Calculated properties

Q: What does HSE06 give for BaPdScS3 [Cmcm]?
A: The calculated electronic band gap is 0.00 eV.